Relaxed structures from a DFT study of O on Sb's site at the intrinsic stacking fault on (111) in AlSb (F-43m)

They can include metastable forms, forms that only their symmetry keeps from distorting, and reference structures, such as a clean host or a free molecule. Many lattices were held, and may come from another functional. Learned potentials proposed many of the starting structures, and made any amorphous part.

A periodic cell with the fault and a point defect at one site (96 Al, 1 O and 95 Sb atoms, charge +1), relaxed in r2SCAN:
192
Lattice="13.1117 -7.5701 0 0 15.1401 0 0 0 28.5801" pbc="T T T"
Al 0 7.583 0.002
Sb 6.573 -3.782 2.676
Sb 10.929 -3.769 2.664
Sb 0.001 0.012 2.671
Sb 4.36 0.009 2.68
Sb 8.736 0.012 2.654
Sb 2.184 3.801 2.664
Sb 6.54 3.788 2.677
Sb 10.927 3.801 2.682
Sb 0.001 7.615 2.689
Sb 4.377 7.583 2.653
Sb 8.753 7.579 2.68
Sb 2.186 11.371 2.681
Al 6.554 -1.251 3.55
Al 10.926 -1.239 3.543
Al 2.187 6.331 3.543
Al 6.559 6.319 3.55
Al 8.762 -5.041 3.585
Al 2.176 -1.248 3.583
Al 0.001 2.537 3.555
Al 4.352 2.529 3.585
Al 8.735 2.535 3.553
Al 10.938 6.322 3.583
Al 0.001 10.142 3.618
Al 4.378 10.105 3.553
Sb 6.552 -1.24 6.228
Sb 10.925 -1.222 6.219
Sb 8.732 2.544 6.232
Sb 0.001 2.555 6.241
Sb 2.188 6.348 6.219
Sb 6.561 6.33 6.228
Sb 4.381 10.114 6.232
Sb 8.778 -5.037 6.28
Sb 2.175 -1.233 6.278
Sb 4.336 2.534 6.28
Sb 10.939 6.337 6.278
Sb 0.001 10.191 6.325
Al 4.372 -2.504 7.123
Al 8.745 -2.492 7.108
Al 6.545 1.281 7.125
Al 10.926 1.298 7.123
Al 0.001 5.09 7.093
Al 4.369 5.079 7.108
Al 8.742 5.066 7.122
Al 2.188 8.868 7.123
Al 6.568 8.852 7.125
Al 10.975 -6.294 7.198
Al 2.139 1.275 7.198
Al 0.001 12.728 7.295
Sb 4.364 -2.502 9.799
Sb 8.73 -2.463 9.781
Sb 6.538 1.29 9.803
Sb 10.927 1.306 9.8
Sb 0.001 5.099 9.761
Sb 4.384 5.108 9.781
Sb 8.75 5.068 9.799
Sb 2.186 8.876 9.8
Sb 6.576 8.861 9.803
Sb 10.972 -6.264 9.918
Sb 2.142 1.307 9.918
Sb 0.001 12.869 10.059
Al 6.563 -3.753 10.678
Al 10.92 -3.699 10.665
Al 4.358 0.016 10.7
Al 8.731 0.047 10.697
Al 6.551 3.817 10.678
Al 10.959 3.832 10.679
Al 2.194 3.871 10.665
Al 0.001 7.609 10.675
Al 4.383 7.617 10.697
Al 8.756 7.586 10.7
Al 2.155 11.403 10.679
Al 0.001 0.299 11.257
O 0.001 0.716 13.139
Sb 10.977 -3.773 13.339
Sb 2.136 3.797 13.339
Sb 4.116 0.01 13.367
Sb 8.651 -0.044 13.383
Sb 10.851 3.729 13.366
Sb 6.565 3.773 13.363
Sb 4.46 7.526 13.383
Sb 0 7.612 13.364
Sb 8.997 7.58 13.368
Sb 2.262 11.299 13.366
Sb 6.547 11.342 13.363
Al 11.441 -6.346 13.963
Al 1.673 1.225 13.962
Al 8.74 -2.584 14.282
Al 4.38 -2.503 14.305
Al 6.418 1.244 14.265
Al 10.866 1.195 14.297
Al 4.372 4.987 14.282
Al 0 5.105 14.256
Al 8.732 5.067 14.305
Al 2.245 8.765 14.298
Al 6.694 8.814 14.265
Al 0.001 11.996 14.494
Sb 11.039 -6.372 16.73
Sb 2.074 1.198 16.73
Sb 6.526 1.22 16.944
Sb 0 5.044 16.934
Sb 6.586 8.79 16.944
Sb 8.756 -2.583 16.959
Sb 10.908 1.213 16.975
Sb 4.356 4.988 16.959
Sb 8.732 5.011 16.974
Sb 2.205 8.783 16.975
Sb 4.381 12.582 16.974
Sb 0.001 12.555 17.056
Al 10.964 -3.867 17.78
Al 4.294 -0.008 17.768
Al 2.149 3.703 17.78
Al 8.819 7.562 17.767
Al 8.715 -0.055 17.852
Al 6.542 3.739 17.86
Al 10.887 3.724 17.891
Al 0 7.545 17.87
Al 4.397 7.515 17.853
Al 2.226 11.294 17.892
Al 6.571 11.309 17.86
Al 0.001 15.135 17.873
Sb 10.935 -3.839 20.472
Sb 4.335 -0.01 20.464
Sb 8.728 -0.037 20.524
Sb 2.176 3.731 20.472
Sb 6.556 3.752 20.53
Sb 0 7.539 20.535
Sb 4.383 7.533 20.525
Sb 8.776 7.56 20.463
Sb 6.555 11.322 20.53
Sb 0 15.098 20.539
Sb 10.918 3.747 20.557
Sb 2.193 11.317 20.557
Al 6.523 -1.281 21.391
Al 10.922 -1.312 21.395
Al 0 2.494 21.416
Al 4.358 2.496 21.407
Al 8.73 2.483 21.437
Al 2.19 6.258 21.395
Al 6.588 6.289 21.391
Al 10.918 6.28 21.427
Al 0 10.059 21.439
Al 4.382 10.053 21.437
Al 8.753 10.066 21.407
Al 2.193 13.85 21.428
Sb 6.539 -1.275 24.077
Sb 10.924 -1.287 24.079
Sb 0 2.509 24.096
Sb 4.364 2.506 24.085
Sb 8.736 2.501 24.111
Sb 2.187 6.283 24.079
Sb 6.572 6.295 24.076
Sb 10.924 6.292 24.104
Sb 0 10.074 24.111
Sb 4.375 10.071 24.111
Sb 8.747 10.076 24.085
Sb 2.187 13.862 24.104
Al 8.732 -2.536 24.973
Al 2.184 1.248 24.994
Al 6.544 1.243 24.992
Al 10.924 1.236 24.991
Al 0 5.034 24.994
Al 4.379 5.034 24.973
Al 8.741 5.028 25.004
Al 2.187 8.806 24.991
Al 6.568 8.813 24.992
Al 10.927 8.818 24.994
Al 0 12.602 24.998
Al 4.371 12.599 25.004
Sb 10.929 -6.31 27.673
Sb 8.739 -2.525 27.656
Sb 2.183 1.261 27.673
Sb 6.545 1.256 27.672
Sb 10.925 1.259 27.672
Sb 4.373 5.045 27.656
Sb 8.738 5.041 27.686
Sb 0 5.056 27.678
Sb 2.187 8.829 27.672
Sb 6.566 8.826 27.672
Sb 0 12.614 27.677
Sb 4.373 12.611 27.686
Al 6.565 -3.791 28.572
Al 10.925 -3.782 28.56
Al 0 -0.001 28.569
Al 4.363 -0.003 28.576
Al 8.736 -0.002 28.555
Al 2.187 3.788 28.56
Al 6.547 3.779 28.572
Al 10.928 3.783 28.575
Al 4.376 7.568 28.555
Al 8.749 7.567 28.576
Al 2.184 11.353 28.575

A periodic cell with the fault and a point defect at one site (96 Al, 1 O and 95 Sb atoms, charge +1), relaxed in r2SCAN:
192
Lattice="13.1117 -7.5701 0 0 15.1401 0 0 0 28.5801" pbc="T T T"
Al 0 14.879 0.539
O -0.001 14.467 2.429
Sb 10.858 -3.72 2.644
Sb 2.255 3.85 2.644
Sb 10.977 3.804 2.623
Sb 2.135 11.373 2.623
Sb 6.564 -3.768 2.651
Sb 4.132 -0.021 2.654
Sb 8.662 0.049 2.659
Sb 6.548 3.802 2.651
Sb 8.98 7.549 2.654
Sb 0 7.553 2.653
Sb 4.451 7.619 2.659
Al 11.443 6.377 3.257
Al 1.668 13.946 3.256
Al 6.431 -1.235 3.542
Al 8.75 2.589 3.55
Al 6.681 6.335 3.542
Al 0.001 10.065 3.539
Al 4.363 10.159 3.549
Al 10.874 -1.183 3.57
Al 4.38 2.498 3.565
Al 2.239 6.386 3.57
Al 8.733 10.068 3.565
Al 0 3.143 3.764
Sb 2.058 -1.187 6.007
Sb 11.053 6.383 6.007
Sb 8.733 -5.014 6.228
Sb 6.529 -1.216 6.207
Sb 10.906 -1.215 6.238
Sb 4.38 2.557 6.228
Sb 8.756 2.572 6.215
Sb 2.206 6.355 6.237
Sb 6.583 6.354 6.207
Sb 0 10.127 6.216
Sb 4.356 10.142 6.215
Sb 0 2.577 6.31
Al 4.288 -2.442 7.004
Al 8.824 5.128 7.004
Al 8.716 -2.487 7.114
Al 2.207 1.266 7.09
Al 6.569 1.303 7.117
Al 10.931 1.31 7.128
Al 0 5.144 7.15
Al 4.397 5.083 7.114
Al 10.906 8.836 7.09
Al 2.181 8.88 7.128
Al 6.543 8.874 7.116
Al 0 12.658 7.108
Sb 4.329 -2.472 9.709
Sb 8.782 5.098 9.709
Sb 10.93 -6.295 9.767
Sb 8.728 -2.496 9.784
Sb 2.182 1.276 9.767
Sb 6.563 1.291 9.787
Sb 10.926 1.292 9.798
Sb 0 5.081 9.813
Sb 4.384 5.074 9.784
Sb 2.186 8.862 9.798
Sb 6.549 8.861 9.786
Sb 0 12.642 9.779
Al 10.916 -3.769 10.675
Al 6.519 -3.743 10.65
Al 0 0.018 10.686
Al 4.37 0.025 10.678
Al 8.742 0.025 10.694
Al 2.196 3.801 10.675
Al 6.593 3.827 10.65
Al 10.925 3.819 10.685
Al 0 7.609 10.707
Al 4.37 7.595 10.694
Al 8.742 7.596 10.678
Al 2.187 11.389 10.685
Sb 6.541 -3.766 13.348
Sb 6.57 3.804 13.348
Sb 10.924 -3.777 13.366
Sb 0 0.012 13.373
Sb 4.371 0.01 13.367
Sb 8.742 0.01 13.379
Sb 2.187 3.793 13.366
Sb 10.923 3.803 13.374
Sb 0 7.584 13.39
Sb 4.369 7.58 13.379
Sb 8.74 7.58 13.367
Sb 2.188 11.373 13.374
Al 10.924 -6.3 14.275
Al 4.371 -2.51 14.289
Al 8.733 -2.519 14.268
Al 2.187 1.27 14.275
Al 6.556 1.279 14.266
Al 10.924 1.278 14.283
Al 0 5.052 14.278
Al 4.378 5.051 14.268
Al 8.74 5.06 14.289
Al 2.187 8.848 14.283
Al 6.555 8.849 14.266
Al 0 12.628 14.279
Sb 4.379 -2.529 16.981
Sb 8.743 -2.531 16.961
Sb 2.186 1.255 16.965
Sb 6.553 1.261 16.959
Sb 10.925 1.263 16.971
Sb 0 5.042 16.972
Sb 4.369 5.039 16.961
Sb 8.733 5.041 16.981
Sb 2.187 8.833 16.971
Sb 6.56 8.831 16.959
Sb 10.926 8.825 16.965
Sb 0 12.613 16.969
Al 10.927 -3.795 17.866
Al 4.372 -0.002 17.868
Al 8.738 -0.005 17.855
Al 2.186 3.775 17.866
Al 6.545 3.774 17.878
Al 10.926 3.785 17.872
Al 0 7.57 17.865
Al 4.375 7.565 17.855
Al 8.741 7.568 17.868
Al 6.568 11.345 17.878
Al 2.187 11.355 17.872
Al 0 15.135 17.863
Sb 10.931 -3.809 20.55
Sb 8.74 -0.017 20.534
Sb 2.182 3.761 20.55
Sb 0.001 7.564 20.546
Sb 4.373 7.553 20.534
Sb 0.001 15.122 20.544
Sb 4.372 -0.019 20.551
Sb 6.533 3.755 20.565
Sb 10.924 3.773 20.554
Sb 8.741 7.551 20.551
Sb 2.189 11.343 20.554
Sb 6.58 11.325 20.565
Al 6.561 -1.285 21.434
Al 10.927 -1.28 21.421
Al 0.001 2.497 21.449
Al 8.735 2.504 21.432
Al 2.186 6.29 21.421
Al 6.552 6.285 21.434
Al 10.929 6.297 21.445
Al 4.378 10.075 21.432
Al 2.184 13.867 21.445
Al 4.345 2.489 21.482
Al 0.001 10.088 21.451
Al 8.768 10.059 21.482
Sb 6.563 -1.297 24.114
Sb 10.926 -1.293 24.099
Sb 0.001 2.485 24.143
Sb 8.73 2.493 24.111
Sb 2.188 6.278 24.099
Sb 6.551 6.273 24.113
Sb 10.927 6.283 24.134
Sb 0.001 10.084 24.14
Sb 4.383 10.063 24.111
Sb 2.186 13.853 24.134
Sb 4.318 2.462 24.185
Sb 8.795 10.032 24.184
Al 8.75 -2.561 25.003
Al 6.546 1.226 25.005
Al 10.921 1.229 24.985
Al 0.001 5.021 24.987
Al 4.364 5.009 25.002
Al 8.737 5.015 25.004
Al 2.193 8.799 24.985
Al 6.567 8.797 25.005
Al 0.001 12.617 25.035
Al 4.377 12.585 25.004
Al 2.12 1.193 25.13
Al 10.993 8.764 25.13
Sb 8.749 -2.577 27.681
Sb 6.55 1.223 27.681
Sb 10.915 1.199 27.66
Sb 0.001 5.02 27.666
Sb 4.363 4.993 27.681
Sb 8.747 5.021 27.68
Sb 2.199 8.77 27.66
Sb 6.563 8.793 27.681
Sb 0.001 12.572 27.737
Sb 4.366 12.591 27.68
Sb 2.057 1.137 27.878
Sb 11.056 8.707 27.877
Al 10.95 -3.837 28.546
Al 2.163 3.733 28.546
Al 10.921 3.713 28.539
Al 2.192 11.283 28.539
Al 4.359 -0.019 28.577
Al 8.733 -0.046 28.566
Al 6.565 3.751 28.555
Al 0.001 7.541 28.555
Al 4.381 7.524 28.566
Al 8.755 7.551 28.576
Al 6.549 11.321 28.555

A periodic cell with the fault and a point defect at one site (96 Al, 1 O and 95 Sb atoms, charge +1), relaxed in r2SCAN:
192
Lattice="13.1117 -7.5701 0 0 15.1401 0 0 0 28.5801" pbc="T T T"
Sb 0.001 0.001 2.649
Sb 8.742 0.001 2.646
Sb 4.372 7.571 2.646
Sb 6.557 -3.784 2.651
Sb 10.924 -3.778 2.651
Sb 4.379 0 2.651
Sb 2.19 3.792 2.651
Sb 6.557 3.786 2.651
Sb 10.923 3.779 2.651
Sb 0.001 7.57 2.651
Sb 8.735 7.57 2.651
Sb 2.191 11.349 2.651
Al 8.741 -5.045 3.534
Al 2.191 -1.263 3.523
Al 6.564 -1.263 3.544
Al 10.926 -1.255 3.544
Al 0.001 2.529 3.523
Al 4.373 2.525 3.534
Al 8.738 2.519 3.544
Al 2.188 6.315 3.544
Al 6.551 6.308 3.544
Al 10.924 6.307 3.523
Al 0.001 10.092 3.534
Al 4.376 10.089 3.544
Sb 8.727 -5.038 6.216
Sb 2.197 -1.268 6.205
Sb 6.568 -1.267 6.228
Sb 10.925 -1.25 6.228
Sb 0.001 2.536 6.205
Sb 4.386 2.532 6.216
Sb 8.732 2.516 6.228
Sb 2.187 6.32 6.228
Sb 6.545 6.303 6.228
Sb 10.916 6.302 6.205
Sb 0.001 10.076 6.217
Sb 4.381 10.085 6.228
Al 10.92 -6.305 7.051
Al 4.383 -2.53 7.104
Al 8.755 -2.522 7.133
Al 6.551 1.249 7.133
Al 2.193 1.266 7.051
Al 10.919 1.273 7.133
Al 4.358 5.048 7.133
Al 8.73 5.04 7.103
Al 0.001 5.06 7.104
Al 2.194 8.843 7.133
Al 6.562 8.819 7.133
Al 0.001 12.609 7.051
Sb 10.864 -6.273 9.754
Sb 4.393 -2.537 9.781
Sb 8.764 -2.528 9.817
Sb 6.542 1.243 9.817
Sb 2.248 1.296 9.754
Sb 10.918 1.282 9.817
Sb 4.348 5.042 9.817
Sb 8.719 5.033 9.781
Sb 0 5.071 9.781
Sb 6.57 8.813 9.817
Sb 2.193 8.852 9.817
Sb 0 12.544 9.755
Al 0 -0.001 10.074
Al 6.577 -3.798 10.695
Al 10.965 -3.768 10.726
Al 4.368 -0.044 10.726
Al 8.741 -0.001 10.719
Al 2.147 3.802 10.726
Al 6.535 3.772 10.695
Al 10.891 3.808 10.726
Al 8.745 7.527 10.726
Al 0 7.593 10.695
Al 4.371 7.569 10.719
Al 2.221 11.378 10.726
Sb 11.048 -3.992 13.406
Sb 4.13 -0.004 13.406
Sb 8.74 -0.001 13.405
Sb 2.062 3.577 13.406
Sb 6.531 3.77 13.374
Sb 11.043 3.993 13.406
Sb -0.001 7.596 13.374
Sb 4.37 7.568 13.405
Sb 8.981 7.565 13.406
Sb 6.579 11.34 13.374
Sb 2.068 11.562 13.405
O 13.11 7.567 14.071
Al 8.822 -2.609 14.271
Al 1.663 0.959 14.322
Al 6.441 1.231 14.271
Al 10.957 1.373 14.271
Al 4.287 4.961 14.271
Al 8.732 5.04 14.263
Al -0.001 5.054 14.263
Al 11.447 8.529 14.322
Al 6.669 8.801 14.271
Al 2.153 8.943 14.271
Al 4.378 12.611 14.263
Al -0.001 13.215 14.323
Sb 4.389 -2.535 16.947
Sb 8.723 5.035 16.947
Sb 0 5.066 16.947
Sb 8.764 -2.539 16.951
Sb 2.118 1.221 16.967
Sb 6.532 1.248 16.951
Sb 10.928 1.288 16.951
Sb 4.348 5.031 16.951
Sb 6.58 8.818 16.95
Sb 10.994 8.791 16.967
Sb 2.184 8.858 16.951
Sb 0 12.694 16.968
Al 6.574 -3.796 17.847
Al 10.951 -3.798 17.837
Al 4.348 -0.016 17.837
Al 8.742 -0.001 17.827
Al 2.161 3.772 17.837
Al 6.538 3.774 17.847
Al 10.925 3.812 17.838
Al 0 7.59 17.847
Al 4.371 7.569 17.827
Al 8.764 7.554 17.838
Al 2.187 11.381 17.837
Al 0 -0.001 18.024
Sb 6.56 -3.788 20.518
Sb 10.932 -3.795 20.515
Sb 4.36 0 20.515
Sb 8.742 0 20.504
Sb 2.181 3.775 20.515
Sb 6.552 3.782 20.519
Sb 10.933 3.794 20.515
Sb 0 7.574 20.519
Sb 4.371 7.57 20.504
Sb 8.752 7.57 20.515
Sb 2.179 11.364 20.515
Sb 0 0 20.657
Al 8.744 -5.049 21.414
Al 6.554 -1.26 21.4
Al 10.926 -1.265 21.401
Al 4.368 2.521 21.414
Al 8.745 2.524 21.401
Al 2.187 6.305 21.401
Al 6.558 6.31 21.401
Al 0 10.097 21.414
Al 4.368 10.094 21.4
Al 2.203 -1.272 21.456
Al 0 2.543 21.456
Al 10.909 6.298 21.456
Sb 8.743 -5.047 24.09
Sb 2.195 -1.267 24.123
Sb 6.557 -1.261 24.08
Sb 10.927 -1.261 24.08
Sb 0.001 2.534 24.123
Sb 4.37 2.523 24.09
Sb 8.742 2.524 24.08
Sb 2.186 6.309 24.08
Sb 6.557 6.309 24.08
Sb 10.918 6.304 24.123
Sb 0.001 10.095 24.09
Sb 4.371 10.094 24.08
Al 10.924 -6.306 24.994
Al 4.382 -2.529 24.991
Al 8.742 -2.521 24.974
Al 2.189 1.264 24.995
Al 6.558 1.261 24.975
Al 10.926 1.261 24.975
Al 4.371 5.049 24.975
Al 8.731 5.041 24.991
Al 0.001 5.06 24.991
Al 2.188 8.832 24.975
Al 6.555 8.831 24.974
Al 0.001 12.614 24.995
Sb 10.925 -6.306 27.67
Sb 4.378 -2.526 27.667
Sb 8.741 -2.521 27.654
Sb 2.189 1.264 27.671
Sb 6.558 1.263 27.654
Sb 10.927 1.261 27.654
Sb 4.372 5.049 27.654
Sb 8.736 5.044 27.667
Sb 0.001 5.054 27.667
Sb 2.187 8.831 27.654
Sb 6.555 8.833 27.654
Sb 0.001 12.614 27.671
Al 8.742 0.001 28.546
Al 4.372 7.571 28.546
Al 6.562 -3.787 28.551
Al 10.926 -3.779 28.55
Al 0.001 0.001 28.55
Al 4.377 0 28.55
Al 2.188 3.791 28.55
Al 6.553 3.783 28.551
Al 10.924 3.782 28.55
Al 0.001 7.576 28.551
Al 8.737 7.57 28.55
Al 2.19 11.352 28.55

A periodic cell with the fault and a point defect at one site (96 Al, 1 O and 95 Sb atoms, charge +1), relaxed in r2SCAN:
192
Lattice="13.1117 -7.5701 0 0 15.1401 0 0 0 28.5801" pbc="T T T"
Al 10.937 -3.789 -0.002
Al 6.548 3.78 0.004
Al 2.187 11.365 -0.002
Sb 10.928 -3.798 2.681
Sb 4.361 -0.006 2.683
Sb 8.737 -0.01 2.655
Sb 13.105 0.015 2.678
Sb 2.176 3.779 2.683
Sb 6.521 3.764 2.691
Sb 10.916 3.78 2.665
Sb 4.361 7.57 2.655
Sb 8.732 7.562 2.665
Sb 13.106 7.566 2.673
Sb 6.566 11.341 2.678
Sb 2.176 11.362 2.681
Al 8.726 2.513 3.544
Al 6.54 6.3 3.544
Al 13.109 -5.061 3.585
Al 6.554 -1.271 3.555
Al 10.922 -1.267 3.551
Al 4.333 2.501 3.62
Al 13.101 2.539 3.587
Al 2.176 6.31 3.555
Al 10.919 6.303 3.556
Al 4.364 10.092 3.551
Al 8.75 10.075 3.587
Al 2.172 13.882 3.585
Sb 6.548 -1.278 6.234
Sb 10.914 -1.274 6.23
Sb 8.713 2.504 6.22
Sb 2.167 6.309 6.234
Sb 6.525 6.293 6.22
Sb 10.904 6.295 6.243
Sb 4.354 10.089 6.23
Sb 13.097 -5.068 6.279
Sb 4.29 2.477 6.327
Sb 13.09 2.552 6.281
Sb 8.755 10.06 6.281
Sb 2.159 13.876 6.279
Al 8.734 -2.541 7.126
Al 13.1 -2.53 7.124
Al 6.53 1.245 7.125
Al 10.903 1.251 7.11
Al 4.344 5.032 7.125
Al 8.708 5.028 7.095
Al 2.167 8.834 7.126
Al 6.535 8.816 7.11
Al 4.359 12.609 7.124
Al 13.081 5.084 7.199
Al 10.943 8.786 7.199
Al 2.094 1.208 7.297
Sb 8.73 -2.551 9.805
Sb 13.102 -2.538 9.801
Sb 6.523 1.242 9.802
Sb 10.886 1.224 9.783
Sb 4.337 5.027 9.802
Sb 8.701 5.023 9.762
Sb 2.156 8.836 9.805
Sb 6.503 8.815 9.783
Sb 4.353 12.615 9.801
Sb 13.056 5.067 9.92
Sb 10.916 8.774 9.92
Sb 1.973 1.139 10.061
Al 10.924 -3.802 10.701
Al 4.319 0.006 10.681
Al 8.712 -0.03 10.698
Al 13.087 -0.008 10.68
Al 2.165 3.737 10.681
Al 10.862 3.739 10.667
Al 6.528 3.769 10.676
Al 8.669 7.537 10.667
Al 4.33 7.559 10.699
Al 6.536 11.337 10.679
Al 2.17 11.361 10.701
Al 12.859 7.425 11.261
O 12.503 7.219 13.144
Sb 10.898 3.827 13.341
Sb 8.764 7.524 13.341
Sb 11.05 -4.007 13.369
Sb 6.567 -3.769 13.364
Sb 8.829 -0.052 13.385
Sb 4.461 -0.035 13.368
Sb 6.525 3.767 13.365
Sb 2.2 3.88 13.368
Sb 0.02 7.572 13.365
Sb 4.369 7.672 13.385
Sb 2.055 11.572 13.369
Al 12.894 5.514 13.966
Al 11.223 8.411 13.965
Al 8.83 -2.631 14.267
Al 13.094 -2.523 14.306
Al 6.648 1.246 14.299
Al 10.984 1.295 14.284
Al 8.696 5.02 14.258
Al 4.403 5.134 14.299
Al 6.613 8.864 14.284
Al 2.136 8.962 14.267
Al 4.362 12.601 14.306
Al 2.725 1.573 14.495
Sb 11.042 -6.371 16.732
Sb 0.004 12.747 16.732
Sb 8.796 -2.526 16.945
Sb 8.748 5.05 16.936
Sb 2.21 8.879 16.945
Sb 4.41 -2.513 16.975
Sb 6.612 1.271 16.977
Sb 10.974 1.306 16.96
Sb 0.029 5.075 16.975
Sb 4.407 5.09 16.977
Sb 6.619 8.85 16.96
Sb 2.244 1.295 17.057
Al 10.976 -3.845 17.769
Al 10.983 3.86 17.782
Al 8.835 7.581 17.782
Al 2.158 11.427 17.769
Al 6.607 -3.773 17.862
Al 0.009 0.005 17.874
Al 4.448 -0.003 17.893
Al 8.807 0.007 17.854
Al 6.582 3.799 17.872
Al 2.222 3.853 17.893
Al 0.037 7.607 17.862
Al 4.41 7.622 17.854
Sb 6.587 -3.768 20.531
Sb 10.956 -3.81 20.465
Sb 0.039 0.022 20.54
Sb 8.782 0.008 20.526
Sb 6.586 3.801 20.537
Sb 10.971 3.82 20.473
Sb 0.031 7.587 20.531
Sb 4.399 7.6 20.526
Sb 8.795 7.59 20.473
Sb 2.179 11.392 20.465
Sb 4.41 0.013 20.558
Sb 2.217 3.811 20.558
Al 8.773 -5.043 21.408
Al 2.217 -1.254 21.429
Al 6.599 -1.25 21.438
Al 10.962 -1.28 21.392
Al 0.023 2.545 21.429
Al 4.403 2.541 21.441
Al 8.79 2.545 21.396
Al 2.218 6.339 21.438
Al 6.6 6.338 21.396
Al 10.955 6.324 21.418
Al 0.02 10.118 21.408
Al 4.374 10.132 21.392
Sb 8.762 -5.043 24.086
Sb 2.204 -1.255 24.106
Sb 6.581 -1.254 24.113
Sb 10.949 -1.269 24.078
Sb 0.016 2.534 24.106
Sb 4.39 2.534 24.112
Sb 8.767 2.535 24.08
Sb 2.205 6.325 24.113
Sb 6.58 6.323 24.08
Sb 10.942 6.316 24.097
Sb 0.015 10.108 24.086
Sb 4.377 10.115 24.078
Al 10.942 -6.302 24.996
Al 4.39 -2.514 25.005
Al 8.766 -2.524 24.993
Al 2.201 1.27 24.999
Al 6.582 1.273 24.993
Al 10.945 1.261 24.974
Al 0.019 5.057 25.005
Al 4.394 5.062 24.993
Al 8.755 5.053 24.995
Al 6.566 8.847 24.974
Al 2.199 8.852 24.994
Al 0.014 12.625 24.996
Sb 10.932 -6.309 27.675
Sb 4.381 -2.521 27.687
Sb 8.755 -2.529 27.673
Sb 2.191 1.264 27.679
Sb 6.563 1.263 27.674
Sb 10.933 1.261 27.658
Sb 8.737 5.043 27.679
Sb 0.008 5.053 27.687
Sb 4.376 5.051 27.674
Sb 2.188 8.845 27.673
Sb 6.56 8.836 27.658
Sb 0.003 12.62 27.675
Al 6.569 -3.789 28.573
Al 0.004 0.002 28.571
Al 4.375 0.004 28.577
Al 8.749 -0.003 28.557
Al 2.192 3.786 28.577
Al 10.929 3.783 28.562
Al 0.004 7.582 28.574
Al 4.373 7.577 28.557
Al 8.742 7.571 28.562
